DFT results

Within r²SCAN+rVV10, MoPbO₂ [P3m1] is found to have a formation energy of -1.25 eV atom⁻¹.

SrInSn₄ [Immm] was studied in r²SCAN+SOC (remark: doubtful: it includes the strain energy of another functional's geometry), where its formation energy equals -0.27 eV atom⁻¹.

Within PET-OMat-S (machine-learned potential), Fe₅Al₂Si [Fmmm] is found to have a formation energy of -0.33 eV atom⁻¹.

Within LDA, C₃H₉ISn [P2₁/m] (remark: doubtful: it includes the strain energy of another functional's geometry) is found to have a formation energy of -0.21 eV atom⁻¹.